Simulation summary

r²SCAN gives Sc2NbO5 (scandium niobium oxide) (P21) (no spin) a formation energy of -3.40 eV per atom.
r2SCAN+rVV10 gives P2S7Sn (P2/c) a formation energy of -0.27 eV per atom.
r²SCAN predicts that Ni4Pd11ZnSe2 (nickel palladium zinc selenide) (P4/mmm) has a formation energy of -0.13 eV per atom.
r²SCAN gives VTlH (vanadium thallium hydride) (P21/m) (no spin) a formation energy of 0.34 eV per atom.
r²SCAN gives Mg3Co4Ge3 (Cmcm) a formation energy of -0.18 eV per atom.
r²SCAN predicts that HfWO5 (hafnium tungsten oxide) (P-1) has a formation energy of -2.93 eV per atom.
r²SCAN gives intermetallic MnFeGa2 (I-4m2) a formation energy of -0.12 eV per atom.
r²SCAN predicts that GeN3PSr (C2) has a formation energy of -0.76 eV per atom.